Computed values

According to r2SCAN meta-GGA, Ce3Te4 (I-43d) (remark: the magnetic order is undecided) has a magnetic moment of 0.57 μB/atom. At the the study of doping limits (r²SCAN, against HSE06's band edges) level, Bi2Mg4O9 (P3c1) shows a p-type doping limit above the valence-band top of 1.27 eV and a n-type doping limit below the conduction-band bottom of -0.85 eV. According to r2SCAN meta-GGA, the (1 1 0) La2Pd2O7 surface (Fd-3m) (remark: may be polar) has a surface energy of 1.30 J/m2. According to r2SCAN meta-GGA, MoMn2B4 (Immm) has a formation energy of -0.45 eV/atom. According to r²SCAN+rVV10, the (01-12) surface of NaAsF6 (R-3) has a semilocal electron affinity of 3.73 eV and a semilocal ionisation energy of 10.39 eV. At the the study of adsorption in HSE06 (starting from r²SCAN's structures) level, the (1 1 0) Zn3Ta2O8 surface (C2/c) shows an adsorption energy of CO by HSE06 of -0.45 eV. According to HSE06 hybrid DFT, As4Te3S3 (Cm) has a calculated least direct gap of 0.97 eV and a calculated band gap with spin-orbit coupling of 0.85 eV. At the HSE06 hybrid DFT level, Ba15CaCu8O24 (C2) shows a volume of 16.7 Å³/atom. At the r²SCANh level, Cu4Al4(SO4)7(SeO4) (Cm) shows a formation energy of -1.65 eV/atom. According to DFT (PBEsol), the (2 0 1) Sc2Au surface (Pnma) has a surface energy of 1.51 J/m2. According to r²SCANh, Mg7BeGa16Si8As32 (I-42m) has a calculated band gap of 1.77 eV. According to r²SCAN+rVV10, the (1 0 -2) TiSeI surface (P2_1/m) has a surface energy of 0.24 J/m2.